Computed values

Measurements on NiB (Cmcm) find a density of 7.13 g/cm³ (CrB type). At the r2SCAN level, CrB-type nickel monoboride shows a calculated density of 7.31 g/cm^3, a decomposition energy (negative if stable) of 2 meV per atom, a cohesion energy of 5.67 eV atom⁻¹ and a density of states at the Fermi level of 0.26 per eV per atom.
According to the learned potential PET-MAD, at its own relaxed structure and not DFT's, InTi [P4/mmm, tetragonal] has an equilibrium volume predicted by a machine-learned interatomic potential of 19.04 Å³ per atom, a MLFF-predicted E_form after MLFF relaxation of -0.224 eV atom⁻¹ and a machine-learned force field energy above the hull of competing phases at MLFF-optimised geometries of -8 meV per atom.